Cu2GaBTe4 (space group I-4), -1% uniaxial strain along [100]
functional: DFT-r2SCAN
lattice parameter c: 11.48 Å
density ρ: 6.122 g cm⁻³
average nearest-neighbor distance: 2.412 Å
shortest Ga–neighbor distance in the first coordination shell: 2.628 Å
longest Ga–neighbour distance in the first coordination sphere: 2.629 Å
average Poisson strain: 0.332 %

tetragonal CuAgB2S4 (space group I-4), -1.2% biaxial strain in the (100) plane
functional: DFT-HSE06
lattice parameter c: 8.691 Å
density ρ: 4.441 g cm⁻³
average nearest-neighbor distance: 2.052 Å
shortest S–neighbor distance in the first coordination shell: 1.926 Å
longest S–neighbour distance in the first coordination sphere: 1.954 Å
perpendicular strain ε_⊥ along the (100) normal: 1.235 %